Computed values

Compound, System, Method, Remark, Interaction energy (1.6 Å apart) [eV], Interaction energy (1.8 Å apart) [eV], Interaction energy (2 Å apart) [eV], Interaction energy (2.2 Å apart) [eV], Interaction energy (2.4 Å apart) [eV], Interaction energy (2.6 Å apart) [eV]
free pair of neutral potassium and hafnium atoms, "most stable electronic state found, E = 0 for the dissociated atoms", scalar-relativistic PBE0, "not checked against measurements; lacks spin-orbit coupling, which matters here", 14.49, 7.033, 3.536, 1.842, 0.933, 0.396